{"compound": "bare Mo(110)", "system": "C atom (bonded to 2 H, C and P) of intact adsorbed BuPO3H2, coverage 0.65 per nm²", "method": "RPBE ΔSCF on r²SCAN+rVV10 geometries", "remark": "its lab check passed, but had no case like this; a charge-transfer final state, so the main line may lie higher", "C 1s binding energy (referenced to the Fermi level, calibrated to one measured line) [eV]": 286.12}
{"compound": "bare Ge(100) p(2×2) surface with tilted dimers", "system": "C atom (bonded to 3 H and C) of intact adsorbed EtCOOH, surface coverage 0.78 nm⁻²", "method": "HSE06 ΔSCF on r²SCAN+rVV10 geometries", "binding energy Eb of the carbon 1s level with respect to the vacuum level of the surface without adsorbates (calibrated to one measured line) [eV]": 290.20}
{"compound": "hydroxylated rutile-phase SnO2(110) with 4.7 on-top OH and 4.7 bridging OH per square nanometre", "system": "C atom (in C2H3O2; bonded to 3 H and C) of the adsorbed product of the step OH* + AcOH → OAc* + H2O, surface coverage 0.78 nm⁻²", "method": "HSE06 ΔSCF on r²SCAN+rVV10 geometries", "remark": "its lab check passed, but had no case like this; the product may have lower forms", "binding energy Eb of the carbon 1s level with respect to the vacuum level of the surface without adsorbates (calibrated to one measured line) [eV]": 290.31}
{"compound": "zinc-blende ZnS(110) at 1 ML H2S (one per top Zn), a third of it split into SH and H", "system": "C atom (in C2H6In; bonded to 3 H and In; one of 2 alike) of the adsorbed product of the step S-H* + InMe3 → S-InMe2* + CH4, surface coverage 0.82 nm⁻²", "method": "r²SCAN ΔSCF on r²SCAN+rVV10 geometries", "remark": "its lab check passed, but had no case like this; the surface is metastable, as it has a lower form; the product may have lower forms", "binding energy Eb of the carbon 1s level with respect to the vacuum level of the surface without adsorbates (calibrated to one measured line) [eV]": 288.51}
{"compound": "hydroxylated α-Al2O3(0001), with 15.3 bridging OH per nm²", "system": "C atom (in C4H13AlN; bonded to 3 H and C) of the adsorbed product of the step O-H* + AlH3(NEtMe2) → O-AlH2(NEtMe2)* + H2, coverage 0.73 per nm²", "method": "r²SCAN ΔSCF on r²SCAN+rVV10 geometries", "remark": "its lab check passed, but had no case like this; the product may have lower forms", "binding energy Eb of the carbon 1s level with respect to the vacuum level of the surface without adsorbates (calibrated to one measured line) [eV]": 289.48}
{"compound": "Cl/Si(100)-(2×1) (1 ML, one Cl per dimer atom)", "system": "C atom (in C6H18AlN3; bonded to 3 H and N; C-N 1.49 Å; one of 2 alike) of reacted Al(NMe2)3 (turned into C6H18AlClN3 (with Cl from the slab, on Si)), surface coverage 0.85 nm⁻²", "method": "PBEsol ΔSCF on r²SCAN+rVV10 geometries", "remark": "its lab check passed, but had no case like this; other products may be lower", "binding energy Eb of the carbon 1s level with respect to the vacuum level of the surface without adsorbates (calibrated to one measured line) [eV]": 290.45}
{"compound": "Ir(111) with a quarter monolayer of O adsorbed at fcc hollows in a (2×2) pattern", "system": "C atom (bonded to 3 C and Ir) of intact adsorbed (1,5-cyclooctadiene)(ethylcyclopentadienyl)iridium, surface coverage 0.98 nm⁻²", "method": "PBEsol ΔSCF on r²SCAN+rVV10 geometries", "remark": "its lab check passed, but had no case like this", "C 1s binding energy (referenced to the Fermi level, calibrated to one measured line) [eV]": 285.14}
{"compound": "uncovered (111) face of platinum", "system": "C atom (in C6H14NSi; bonded to H, N and 2 C; one of 2 alike) of reacted SiH3(NiPr2) (split into C6H14NSi (on Pt) and 3 × H (on Pt)), surface coverage 0.94 nm⁻²", "method": "PBEsol ΔSCF on r²SCAN+rVV10 geometries", "remark": "its lab check passed, but had no case like this; other products may be lower; a charge-transfer final state, so the main line may lie higher", "C 1s binding energy (referenced to the Fermi level, calibrated to one measured line) [eV]": 285.65}
{"compound": "bare C54-TiSi2(001)", "system": "C atom (in C2H6ClSi; bonded to 3 H and Si; one of 2 alike) of reacted SiMe2Cl2 (split into C2H6ClSi (on Si and Ti) and Cl (on Ti)), coverage 0.64 per nm²", "method": "RPBE ΔSCF on r²SCAN+rVV10 geometries", "remark": "its lab check passed, but had no case like this; the thin slab distorts; the surface is metastable, as it has a lower form; other products may be lower", "C 1s binding energy (referenced to the Fermi level, calibrated to one measured line) [eV]": 284.65}
{"compound": "α-cristobalite SiO2(101) surface with 4.9 single silanol groups per nm²", "system": "C atom (bonded to 3 H and C; one of 3 alike) of intact adsorbed Sc(MeCp)3, surface coverage 0.61 nm⁻²", "method": "PBEsol ΔSCF on r²SCAN+rVV10 geometries", "remark": "its lab check passed, but had no case like this; partly dissociated, with a bond stretched by over 18%", "binding energy Eb of the carbon 1s level with respect to the vacuum level of the surface without adsorbates (calibrated to one measured line) [eV]": 290.06}
{"compound": "(-111) face of monoclinic-phase HfO2 hydroxylated to 2.3 terminal and 2.3 bridging OH nm⁻² with 2.3 coadsorbed H2O nm⁻²", "system": "C atom (in C4H10AlO; bonded to H, O and 2 C) of the adsorbed product of the step O-H* + AlMe2(OiPr) → O-AlMe(OiPr)* + CH4, surface coverage 0.76 nm⁻²", "method": "PBEsol ΔSCF on r²SCAN+rVV10 geometries", "remark": "its lab check passed, but had no case like this; the product may have lower forms", "binding energy Eb of the carbon 1s level with respect to the vacuum level of the surface without adsorbates (calibrated to one measured line) [eV]": 291.40}
{"compound": "uncovered (111) face of aluminum", "system": "C atom (in C5H5; bonded to H and 2 C; one of 4 alike) of the adsorbed product of the step CoCp2 → Co(C5H5)* + C5H5*, surface coverage 0.91 nm⁻²", "method": "r²SCAN ΔSCF on r²SCAN+rVV10 geometries", "remark": "its lab check passed, but had no case like this; the product may have lower forms", "C 1s binding energy (referenced to the Fermi level, calibrated to one measured line) [eV]": 284.15}
{"compound": "CoSi2(111) (bare, Si-Co-Si termination)", "system": "C atom (in a molecule with no bond to the surface; bonded to 2 H, C and Ga; one of 3 alike) of intact adsorbed GaEt3, surface coverage 0.91 nm⁻²", "method": "r²SCAN ΔSCF on r²SCAN+rVV10 geometries", "remark": "its lab check passed, but had no case like this; at best metastable, as a reacted form is lower; a charge-transfer final state, so the main line may lie higher", "C 1s binding energy (referenced to the Fermi level, calibrated to one measured line) [eV]": 282.19}
{"compound": "pristine TiN(100)", "system": "C atom (bonded to 2 H, N and C; C-N 1.45 Å, C-C 1.53 Å) of intact adsorbed Hf(NEtMe)4, surface coverage 0.56 nm⁻²", "method": "PBEsol ΔSCF on r²SCAN+rVV10 geometries", "remark": "its lab check passed, but had no case like this; the hole is probably overscreened in this small cell; a charge-transfer final state, so the main line may lie higher", "C 1s binding energy (referenced to the Fermi level, calibrated to one measured line) [eV]": 286.85}
{"compound": "hydroxyl-terminated bixbyite In2O3(111) with 3.4 bridging OH groups per square nanometer", "system": "C atom (in C4H13N2Si; bonded to 3 H and N; one of 4 alike) of the adsorbed product of the step O-H* + SiH(NMe2)3 → O-SiH(NMe2)2* + HNMe2, surface coverage 0.56 nm⁻²", "method": "PBEsol ΔSCF on r²SCAN+rVV10 geometries", "remark": "its lab check passed, but had no case like this; the product may have lower forms", "binding energy Eb of the carbon 1s level with respect to the vacuum level of the surface without adsorbates (calibrated to one measured line) [eV]": 290.07}
{"compound": "bare hexagonal La2O3(0001) surface", "system": "C atom (bonded to O and 2 C, and to O of the surface) of intact adsorbed hexafluoroacetylacetone (enol), surface coverage 0.83 nm⁻²", "method": "r²SCAN ΔSCF on r²SCAN+rVV10 geometries", "remark": "its lab check passed, but had no case like this; a little less sure, as it converged slowly", "binding energy Eb of the carbon 1s level with respect to the vacuum level of the surface without adsorbates (calibrated to one measured line) [eV]": 293.10}